Calculated properties

We ran r2SCAN on an Ga3≡N• dangling bond near the Al2SiO5/GaN(0001) interface (1.1 Å into the GaN from interface 2, the N face, (000-1), of GaN against Al2SiO5, total charge +1, reaction: among the atoms of N-H + H on an anion, a step that breaks N-H and O-H and forms N-H and O-H) (remark: one path at one site in one model; not checked against measurements) and found that its final-state energy minus the summed energies of the lone neutral dangling bond, gas-phase H2 and a hole at the GaN valence band edge is -3.59 eV.